Computed values

| Crystal | Space group | Case | Method | Remark | Result |
|---|---|---|---|---|---|
| D022 Pd₃V | I4/mmm | gold atom occupying a palladium lattice site (site 1 of 2), 1 in 24 | HSE12s | doubtful | net spin moment of the cell 17.79 μB |
| orthorhombic F₅HHfK₂ | Amm2 | - | evGW@r2SCAN | - | computed band gap 9.55 eV |
| tetragonal Al₃Cr₄ | I4/mmm | gallium atom occupying an aluminum lattice site (next to 8 Al and 6 Cr), 1 in 15 | DFT-PBEsol | - | lattice constant a 2.955 Å; lattice constant c 20.12 Å; mean distance from the doped site to its 14 nearest neighbours 2.767 Å; change in volume per atom -0.047 % |
| monoclinic AlAs₂Ga₃N₂ | Pm | neutral aluminum-on-arsenic antisite defect (next to 1 Al and 3 Ga), 32-atom cell, from the pure elements | hybrid DFT (HSE06) | doubtful: it includes the strain energy of another functional's geometry | formation energy 1.85 eV |
| KBaSb | F-43m | (110) surface, 17.3 Å film | DFT (r2SCAN) | - | electron affinity 1.94 eV |
| tetragonal AgCa₂ | I4/mmm | (100) surface plane, 5.5 Å film | DFT (r2SCAN) | doubtful | density of states within about 0.2 eV of the Fermi level 0.853 states/eV per atom |
| monoclinic AsCsO₈PTa | Cm | - | hybrid DFT (HSE06) | - | volume 17.9 Å³ per atom |
| SrBeAsH | P4/nmm | neutral Sr vacancy, 32-atom cell, from the pure elements | BEEF-vdW | doubtful: it includes the strain energy of another functional's geometry | formation energy 4.78 eV |